| compound | symmetry | functional | result |
|---|---|---|---|
| KC4Bi2 | No. 11 | r²SCAN+rVV10 | volume 21.8 Å³/atom |
| ZrPt3 intermetallic | No. 194 | PBE | formation energy -1.03 eV/atom |
| hafnium osmium iridium germanide (Hf4Os2Ir5Ge6) | No. 139 | r2SCAN | volume 15.9 Å³/atom |
| strontium calcium lanthanum iodide (SrCaLaI7) | No. 12 | r²SCAN+rVV10 | net magnetic moment 0.00 μB/atom |